Formula	Symmetry	Case	Theory	Remark	Debye temperature (elastic) [K]
ordered Zr2Te0.25Se0.5S0.25	Cm	m/n superlattice, m = 1, n = 1	SevenNet-0 (machine-learned potential)	-	252.9
NbVC2	Pmmm	m/n superlattice, m = 3, n = 3	PBEsol	-	827.4
ordered MgZr0.5Ti0.5O3	R3	m/n superlattice, m = 1, n = 1	rigid-ion Morse (force field)	-	716.6
Ga2AlBP3Sb	P3m1	m/n superlattice, m = 1, n = 1	MACE-MPA-0 (machine-learned potential)	-	324.2
NiPtGe4	P2/m	m/n superlattice, m = 1, n = 1	SevenNet-0 (machine-learned potential)	-	207.4
LiPdCu6	P4/mmm	m/n superlattice, m = 1, n = 1	PBEsol	-	367.0
TaNbCo	P4/mbm	m/n superlattice, m = 1, n = 1	PBEsol	-	338.9
ordered Mg0.25Hg0.25Cd0.5Se	I-4	m/n superlattice, m = 1, n = 1	PET-OMat-S+D3(BJ) (machine-learned potential)	-	175.0
CsKRbAu3As2	R3m	m/n superlattice, m = 1, n = 1	PET-OMAD-S+D3(BJ) (machine-learned potential)	-	143.2
La2Ni4InPb	Pmm2	1 + 1 superlattice	PET-OMat-S (machine-learned potential)	-	210.7
Zr3Ru2Ir	P4/mmm	-	PBEsol	-	326.9
ordered PdAl0.5Ga0.5	P4/mmm	m/n superlattice, m = 3, n = 3	r²SCAN	-	297.8
Ca2SnPbAsP	Pm	m/n superlattice, m = 2, n = 2	r²SCAN	-	248.9
ordered CoAl0.5Ga0.5Ge	Pmc21	m/n superlattice, m = 1, n = 1	PET-OMat-S (machine-learned potential)	-	400.5
ordered In0.5Ga0.5P	P3m1	m/n superlattice, m = 1, n = 1	HSE06	-	364.4
ordered MgAu2Al0.5Ga0.5	P-3m1	m/n superlattice, m = 1, n = 1	PET-OMAD-S (machine-learned potential)	-	243.8
TiGaRuIr	R-3m	2 + 2 superlattice	PBEsol	-	433.0
ordered Na0.5Li0.5CaCl3	R3	m/n superlattice, m = 1, n = 1	MACE-MPA-0 (machine-learned potential)	-	265.2
Sr3Pb3N2Bi2	P-6m2	m/n superlattice, m = 1, n = 1	PET-OMAD-S (machine-learned potential)	-	162.1
CaMgSbH	P-6m2	-	PET-MAD-S 1.6 (machine-learned potential)	-	268.1
AgAlGaS3Br	Cm	m/n superlattice, m = 1, n = 1	PET-OMAD-S (machine-learned potential)	-	240.4
ordered V2Al0.5In0.5C	P-6m2	m/n superlattice, m = 1, n = 1	PET-MAD-S 1.6 (machine-learned potential)	-	594.0
Sr2AgHgBi2	P3m1	m/n superlattice, m = 2, n = 2	PBEsol	-	149.9
AgCu2I2Br2	Cmm2	1 + 1 superlattice	PET-MAD-S 1.6 (machine-learned potential)	-	119.0
SrCaPd2Ga	C2	1 + 1 superlattice	PET-OMat-S (machine-learned potential)	-	220.9
ordered Cs0.5K0.5BaSb	P-3m1	m/n superlattice, m = 1, n = 1	PET-OMAD-S+D3(BJ) (machine-learned potential)	-	191.6
SrAlBi2	P4/mmm	-	PBEsol	-	179.7
ordered Hf0.5Zr0.5RuN2	P2/m	-	PET-MAD-S 1.6 (machine-learned potential)	-	580.0
LaYIr2As2	Imm2	m/n superlattice, m = 1, n = 1	PET-MAD-S 1.6 (machine-learned potential)	-	204.3
HgGeBiSb	I212121	1 + 1 superlattice	SevenNet-l3i5 (machine-learned potential)	-	101.7
La2Pt2CuAuZn4	P-4m2	m/n superlattice, m = 1, n = 1	PET-OMAD-S (machine-learned potential)	doubtful: it relaxed to a cell whose proportions differ from the given one's by over 8%	151.6
ordered Si0.5Ge0.5S2	I-4	m/n superlattice, m = 1, n = 1	WC	-	280.5